Ho₂NiSn₆ (space group Cmmm) | r2SCAN meta-GGA | mean Bader basin volume V_Bader of Ho 18.0 Å^3 | mean Bader basin volume V_Bader of Ni 15.0 Å^3 | mean Bader basin volume V_Bader of Sn 27.3 Å^3
Ag2ZnGa3 (space group Pmm2) | r2SCAN meta-GGA | mean Bader basin volume V_Bader of Ag 18.4 Å^3 | mean Bader basin volume V_Bader of Zn 14.3 Å^3 | mean Bader basin volume V_Bader of Ga 17.7 Å^3
Al₅C₃N (space group P6₃/mmc) | r2SCAN meta-GGA | mean Bader basin volume V_Bader of Al 4.2 Å^3 | mean Bader basin volume V_Bader of C 20.8 Å^3 | mean Bader basin volume V_Bader of N 16.3 Å^3
Pt2ZnAl (space group P4/mmm) | r2SCAN meta-GGA | mean Bader basin volume V_Bader of Pt 20.7 Å^3 | mean Bader basin volume V_Bader of Zn 10.2 Å^3 | mean Bader basin volume V_Bader of Al 5.3 Å^3
Tl3In3CrCl8 (space group C2/m) | r2SCAN+U+rVV10 | mean Bader basin volume V_Bader of Tl 32.2 Å^3 | mean Bader basin volume V_Bader of In 31.2 Å^3 | mean Bader basin volume V_Bader of Cr 12.1 Å^3 | mean Bader basin volume V_Bader of Cl 31.2 Å^3
Tl₂HgNpBr₈ (space group P2/m) | r2SCAN+U | mean Bader basin volume V_Bader of Tl 34.1 Å^3 | mean Bader basin volume V_Bader of Hg 25.6 Å^3 | mean Bader basin volume V_Bader of Np 19.7 Å^3 | mean Bader basin volume V_Bader of Br 40.7 Å^3
KVCl₅ (space group Imm2) | r2SCAN+U+rVV10 | mean Bader basin volume V_Bader of K 23.0 Å^3 | mean Bader basin volume V_Bader of V 8.9 Å^3 | mean Bader basin volume V_Bader of Cl 33.0 Å^3
CaTiV(PO₄)₃ (space group Cc) | r2SCAN+U | mean Bader basin volume V_Bader of Ca 13.2 Å^3 | mean Bader basin volume V_Bader of Ti 6.9 Å^3 | mean Bader basin volume V_Bader of V 7.8 Å^3 | mean Bader basin volume V_Bader of P 2.8 Å^3 | mean Bader basin volume V_Bader of O 15.9 Å^3
KPO₂NH (space group R3̄) | r2SCAN meta-GGA | mean Bader basin volume V_Bader of K 19.5 Å^3 | mean Bader basin volume V_Bader of P 3.3 Å^3 | mean Bader basin volume V_Bader of O 18.4 Å^3 | mean Bader basin volume V_Bader of N 15.7 Å^3 | mean Bader basin volume V_Bader of H 2.5 Å^3
ScPt3Ge2 (space group C2/m) | r2SCAN meta-GGA | mean Bader basin volume V_Bader of Sc 11.6 Å^3 | mean Bader basin volume V_Bader of Pt 20.7 Å^3 | mean Bader basin volume V_Bader of Ge 14.1 Å^3
Hf6AuSn2 (space group P-62m) | r2SCAN meta-GGA | mean Bader basin volume V_Bader of Hf 18.1 Å^3 | mean Bader basin volume V_Bader of Au 27.2 Å^3 | mean Bader basin volume V_Bader of Sn 28.9 Å^3
TlInHfBr₆ (space group P3̄1c) | r2SCAN+rVV10 | mean Bader basin volume V_Bader of Tl 33.6 Å^3 | mean Bader basin volume V_Bader of In 31.9 Å^3 | mean Bader basin volume V_Bader of Hf 12.6 Å^3 | mean Bader basin volume V_Bader of Br 39.6 Å^3